Computed values

DFT (r2SCAN) predicts that TiMoPtNi (Pmmm) has an electron-phonon coupling constant λ of 0.342 and an electrons' mean free path at 300 K of 6.665 nm. rVV10 predicts that SnMgSeTe (P6$_{3}$mc) has a mean electron mass of 0.33 m_e. hybrid DFT (HSE06) gives Cu$_{5}$In (C2/m) (+3% biaxial strain in the (001) plane, other dimensions held) a computed band gap of 0.0 eV. r2SCAN+D3(BJ) gives HfSnPt$_{2}$Se$_{8}$ (P2/m) (-1.2% uniaxial strain along [100]) a lowest optical phonon at the zone centre (negative if imaginary) of -65.70 cm⁻¹. DFT (PBEsol) predicts that CaLa$_{2}$Ru (R-3m) has an elastic constant C13 of 12.07 GPa, an elastic constant C33 of 39.52 GPa, an elastic constant C44 of 8.58 GPa, a Poisson's ratio (Hill average) of 0.300, a longitudinal speed of sound in a polycrystal of 2.818 km/s and a transverse speed of sound in a polycrystal of 1.507 km/s. DFT (r2SCAN) gives MgY$_{2}$Ag (P4/mmm) a resistivity from phonons at 300 K (in the basal plane) of 38.41 μΩ cm, a resistivity from phonons at 300 K (along c) of 49.85 μΩ cm, an electron-phonon coupling constant λ of 0.443 and an electrons' mean free path at 300 K of 3.777 nm. WC gives K2HgSnSe4 (I-42m) a computed smallest direct gap of 1.522 eV. DFT (PBEsol) gives Ca$_{2}$MgSbBi (Cmc2$_{1}$) a lowest optical phonon at the zone centre (negative if imaginary) of 44.40 cm⁻¹.